Computed values

## trigonal SrCsSbBr6(11-20) surface [P312], 15.2 Å thick layer
PBEsol results
remark: doubtful: the cells may differ in a second way, such as a distortion that only some of them made, so their differences needn't come from the stated change
electron affinity: 3.7 eV

## hexagonal PbTe(11-20) surface [P6_3/mmc], 13.5 Å thick layer
r2SCAN results
electron affinity: 3.8 eV
expt.: PbTe (cubic, Fm-3m): electron affinity 4.6 eV (298 K)

## rhombohedral Al3B2As5(11-20) surface [R3m], 5.6 Å thick layer
HSE06 results
electron affinity: 4.1 eV

## Ca3SeC3 [P-6m2], (11-20) surface, 4.0 Å film
HSE06 results
electron affinity: 1.9 eV